First-principles data

formula  symmetry  case  method  H-Te bond distance at the defect in the 64-site cell with one k-point [Å]  total spin moment m_spin [μB]
zinc-blende CdTe  F-43m  vacancy of Cd next to interstitial H, charge +1, Cs symmetry  r²SCAN  1.664  0